Computed values

According to r2SCAN, a two-dimensional SnTe monolayer with the SnS-type lattice (at -4% biaxial strain, in a form with no polar shift, on the polar form's lattice) (remark: not checked against measurements) has an energy relative to the polar form of 0.33 meV per 4-atom cell. According to LDA, an SnS-type monolayer of GeSe (at -2% strain along the zigzag axis with the other axis held, in a form with no polar shift, on the polar form's lattice) (remark: not checked against measurements) has an energy relative to the polar form of 26.30 meV per 4-atom cell. At the r2SCAN level, monolayer SnS in the SnS-type structure (at -2% strain along the zigzag axis with the other axis held, in a form with the polar displacement turned along the zigzag axis, on the polar form's lattice) (remark: not checked against measurements) shows an energy relative to the polar form of 223.85 meV per 4-atom cell. According to r2SCAN+rVV10, an SnS-type monolayer of GeS (at +2% strain along the armchair axis with the other axis held, in a form with the cell's two metals shifted opposite ways, on the polar form's lattice) (remark: not checked against measurements) has an energy relative to the polar form of 255.30 meV per 4-atom cell. At the LDA level, a two-dimensional SnSe monolayer with the SnS-type lattice (at +4% strain along the armchair axis with the other axis held, in a form with the polar displacement turned along the zigzag axis, on the polar form's lattice) (remark: not checked against measurements) shows an energy relative to the polar form of 14.62 meV per 4-atom cell.